Simulation summary

When Ru2CuO6 [P42/mnm] is calculated with MACE-MPA-0 (machine-learned potential) (remark: without LO-TO splitting), the highest Γ-point phonon frequency is 625 cm-1. When tetragonal TaNbW2 [P4/mmm] is calculated with PBEsol (remark: without LO-TO splitting), the highest Γ-point phonon frequency is 255 cm-1. When tetragonal LaCoBN [P4/nmm] is calculated with MACE-MPA-0 (machine-learned potential) (remark: without LO-TO splitting), the highest Γ-point phonon frequency is 837 cm-1. When orthorhombic MgCd2SSe2 [Cmc21] is calculated with MACE-MPA-0 (machine-learned potential) (remark: without LO-TO splitting), the highest Γ-point phonon frequency is 312 cm-1. When FePd5Cu6 [Immm] is calculated with PBEsol (remark: without LO-TO splitting), the highest Γ-point phonon frequency is 251 cm-1. We ran r2SCAN on CoPt4 [R-3m] (remark: without LO-TO splitting) and found that its highest Γ-point phonon frequency is 269 cm-1. When tetragonal V3Cr5 [P4/mmm] is calculated with PET-OMat-S (machine-learned potential) (remark: without LO-TO splitting), the highest Γ-point phonon frequency is 334 cm-1. We ran PBEsol on tetragonal YHfNi [P4/nmm] (remark: without LO-TO splitting) and found that its highest Γ-point phonon frequency is 204 cm-1. When hexagonal HfZrN2 [P63/mmc] is calculated with PBEsol (remark: without LO-TO splitting), the highest Γ-point phonon frequency is 586 cm-1. When cubic VMo [Pm-3m] is calculated with vdW-DF3-opt2 (remark: without LO-TO splitting), the highest Γ-point phonon frequency is 295 cm-1. When orthorhombic Ta3Nb2Fe [Cmmm] is calculated with PBEsol (remark: without LO-TO splitting), the highest Γ-point phonon frequency is 237 cm-1. We ran PET-OMat-S (machine-learned potential) on rhombohedral Ti3Nb2Al2 [R-3m] (remark: without LO-TO splitting) and found that its highest Γ-point phonon frequency is 318 cm-1. We ran PBEsol on orthorhombic La3Bi2Te [Immm] (remark: without LO-TO splitting) and found that its highest Γ-point phonon frequency is 135 cm-1. We ran PBEsol on monoclinic Ba3LaO4 [C2/m] (remark: without LO-TO splitting) and found that its highest Γ-point phonon frequency is 363 cm-1. When tetragonal Sc2Mn2CSi2 [I4/mmm] is calculated with PBEsol (remark: without LO-TO splitting), the highest Γ-point phonon frequency is 659 cm-1. We ran PET-OMAD-S (machine-learned potential) on Mg4NbRh5 [P4/mmm] (remark: without LO-TO splitting) and found that its highest Γ-point phonon frequency is 339 cm-1. We ran PBEsol on monoclinic Lu2Ge2O7 [C2/m] (remark: without LO-TO splitting) and found that its highest Γ-point phonon frequency is 953 cm-1. We ran SevenNet-l3i5 (machine-learned potential) on tetragonal K2NaNbO4 [I-4] (remark: without LO-TO splitting) and found that its highest Γ-point phonon frequency is 787 cm-1. We ran PET-OMAD-S (machine-learned potential) on monoclinic Ca5As4P4 [C2/m] (remark: without LO-TO splitting) and found that its highest Γ-point phonon frequency is 454 cm-1. We ran Stillinger-Weber (force field) on Zn5SSe2Te2 [I-4m2] (remark: without LO-TO splitting) and found that its highest Γ-point phonon frequency is 417 cm-1. We ran PBEsol on hexagonal Zr6CuTe2 [P-62m] (remark: without LO-TO splitting) and found that its highest Γ-point phonon frequency is 230 cm-1. When trigonal SrSiV2O8 [P-3] is calculated with PET-OMat-S (machine-learned potential) (remark: without LO-TO splitting), the highest Γ-point phonon frequency is 981 cm-1. When rhombohedral Ni2Cu2Al3 [R3m] is calculated with PET-OMat-S (machine-learned potential) (remark: without LO-TO splitting), the highest Γ-point phonon frequency is 369 cm-1. When tetragonal Mn3Co [P4/mmm] is calculated with SevenNet-l3i5 (machine-learned potential) (remark: doubtful: it relaxed to a cell whose proportions differ from the given one's by over 8%; without LO-TO splitting), the highest Γ-point phonon frequency is 358 cm-1. We ran PBEsol on trigonal RbMgCrF6 [P312] (remark: without LO-TO splitting) and found that its highest Γ-point phonon frequency is 541 cm-1. We ran PBEsol on orthorhombic CaBiO2I [Cmcm] (remark: without LO-TO splitting) and found that its highest Γ-point phonon frequency is 530 cm-1. When TaAu2Cu [P4/mmm] is calculated with PBEsol (remark: without LO-TO splitting), the highest Γ-point phonon frequency is 194 cm-1. When tetragonal La2AuGe [P4/mmm] is calculated with PBEsol (remark: without LO-TO splitting), the highest Γ-point phonon frequency is 149 cm-1. When MoInO4 [Cmmm] is calculated with PET-OMat-S (machine-learned potential) (remark: without LO-TO splitting), the highest Γ-point phonon frequency is 736 cm-1. When Y2Rh2Au [P4/mbm] is calculated with PBEsol (remark: without LO-TO splitting), the highest Γ-point phonon frequency is 211 cm-1. When orthorhombic Ca2In3 [Fdd2] is calculated with PBEsol (remark: without LO-TO splitting), the highest Γ-point phonon frequency is 177 cm-1. We ran PET-OMAD-S (machine-learned potential) on GaAl4P2As3 [R3m] (remark: without LO-TO splitting) and found that its highest Γ-point phonon frequency is 437 cm-1.